Simulation summary

PBEsol run on Cs4PBr [#166], (11-20) surface plane, thickness t = 15.6 Å (remark: doubtful: it includes the strain energy of another functional's geometry) finished: surface energy σ = 0.1 J/m2
PBEsol run on PaSO [#216], (110) surface plane, thickness t = 8.4 Å finished: surface energy σ = -0.7 J/m2
PBE run on indium phosphide, (110) surface plane, thickness t = 22.9 Å (remark: doubtful: it includes the strain energy of another functional's geometry) finished: surface energy σ = 0.6 J/m2 [expt.: surface energy = 0.86 J/m² ((110) face, fracture surface energy)]
r2SCAN run on chalcopyrite cadmium germanium arsenide [#122], (110) surface plane, thickness t = 8.4 Å (remark: doubtful: it includes the strain energy of another functional's geometry) finished: surface energy σ = 0.6 J/m2
r2SCAN run on InSn [#194], (10-10) surface plane, thickness t = 12.0 Å finished: surface energy σ = 0.4 J/m2
PBEsol run on C54 TiSi2 [Fddd], (100) surface, 6.0 Å film finished: surface energy σ = 2.4 J/m2
LDA run on GaBP2 [#160], (11-20) surface plane, thickness t = 7.0 Å finished: surface energy σ = 0.9 J/m2
PBE run on epsilon-tricopper antimonide [#59], (100) surface plane, thickness t = 6.4 Å finished: surface energy σ = 0.7 J/m2
PET-OMAD-S (machine-learned potential) run on NbS2 [P42/mnm], (110) surface, 8.5 Å film finished: surface energy σ = 0.4 J/m2
PBE run on Ba3In2O6 [#139], (101) surface plane, thickness t = 4.1 Å (remark: doubtful: it includes the strain energy of another functional's geometry) finished: surface energy σ = 0.7 J/m2
PBEsol run on lead metastannate [#63], (110) surface plane, thickness t = 9.3 Å finished: surface energy σ = 0.9 J/m2
PBE run on hcp Hf [P63/mmc], (10-10) surface, 16.6 Å film finished: surface energy σ = 1.9 J/m2